Computed values

Within r²SCAN, Al3NiRh (space group P3m1) is found to have a ΔE_f of -0.8 eV per atom.

In4NSb3 (space group I-42m) was studied in HSE06, where its ΔE_f equals 0.0 eV per atom.

Within SevenNet-l3i5 (machine-learned potential), Bi4Ca4CsK2Rb (space group I4mm) is found to have a ΔE_f of -0.7 eV per atom.

Hf4Se (space group Pm-3m) was studied in HSE06 (remark: doubtful: it includes the strain energy of another functional's geometry), where its ΔE_f equals 0.0 eV per atom.

CsGd4Rb3Se8 (space group R-3m) was studied in PBEsol, where its ΔE_f equals -1.7 eV per atom.

Within N12, HfNi6Sb (space group P4/mmm) is found to have a ΔE_f of -0.4 eV per atom.

Within MACE-MPA-0 (machine-learned potential), Ge2Mo3V3 (space group Pmm2) is found to have a ΔE_f of -0.3 eV per atom.

Within PBEsol, ordered PdGe0.5Si0.5 (space group P2_1) (remark: doubtful: it relaxed to a cell whose proportions differ from the given one's by over 8%) is found to have a ΔE_f of -0.4 eV per atom.

BaCaHf2O6 (space group P4/mmm) was studied in MS2 (remark: doubtful: it includes the strain energy of another functional's geometry), where its ΔE_f equals -3.5 eV per atom.

Hf5Pd2 (space group I4/mmm) was studied in mBEEF (remark: doubtful: it includes the strain energy of another functional's geometry), where its ΔE_f equals -0.3 eV per atom.

C12H14N2O2Se4 (space group P2_1/c) was studied in TM (remark: doubtful: it includes the strain energy of another functional's geometry), where its ΔE_f equals -0.1 eV per atom.

Within PET-OMat-S (machine-learned potential), Ni5Te8 (space group C2/m) is found to have a ΔE_f of -0.2 eV per atom.